Simulation summary

When Mo4Ag [I4/m] is calculated with PBEsol, the enthalpy of formation is 0.35 eV per atom. When trigonal Pb₅Se₄Te [No. 156] is calculated with PBEsol, the enthalpy of formation is -0.36 eV per atom. We ran LDA on tetragonal Pb₃ZrTi₂O₉ [No. 123] (remark: doubtful: it includes the strain energy of another functional's geometry) and found that its enthalpy of formation is -2.58 eV per atom. We ran r2SCAN on antifluorite Mg₂Ge [No. 225] and found that its enthalpy of formation is -0.35 eV per atom. As measured, it has a formation enthalpy of -115 kJ/mol. When monoclinic GdScCu₄ [No. 11] is calculated with SevenNet-l3i5 (machine-learned potential), the enthalpy of formation is -0.24 eV per atom. When tetragonal Re₄Fe₂CoNi₃ [No. 99] is calculated with PBEsol, the enthalpy of formation is 0.19 eV per atom. When BaMg2AsBi [Cm] (Cm order with 61% unlike pairs) is calculated with HSE06, the enthalpy of formation is -0.92 eV per atom. We ran WC on orthorhombic MoPd₂ [No. 71] (remark: doubtful: it includes the strain energy of another functional's geometry) and found that its enthalpy of formation is -0.14 eV per atom.